At the HSE06 level, a sheet of InSiTe3 (+3% biaxial strain in its plane) shows a computed direct gap E_g,dir of 1.497 eV, a direction-averaged hole mass m_h (harmonic mean) of 0.389 m₀, an E_strained − E_unstrained of 16.68 meV/atom and an average in-plane stress (tensile positive) of 1.945 N/m.

According to rVV10, C₂₀H₁₀I₈O₄ (P1̄) has a computed direct gap E_g,dir of 1.803 eV.

According to HSE06@PBE, ordered GaTe₀.₂₅Se₀.₇₅ (P6₃mc) (+1.5% [11̄00] uniaxial strain) has a computed direct gap E_g,dir of 0.930 eV.

At the HSE06 level, CuAgC₄N₆ (Amm2) ((001) in-plane biaxial strain of -1%) shows a computed direct gap E_g,dir of 3.850 eV.

According to LDA, Rb₂KNb₃O₉ (P3m1) (at 6 GPa) has a computed direct gap E_g,dir of 2.121 eV.

At the PBEsol level, ZnAl₂SnN₄ (Pm) shows a computed direct gap E_g,dir of 0.788 eV.

At the r²SCAN+rVV10 level, Ba3RhC3N3 (P63/m) (at 8 GPa) shows a computed direct gap E_g,dir of 1.311 eV.

According to r²SCAN, B₆NP₅ (Pmm2) has a computed direct gap E_g,dir of 1.167 eV.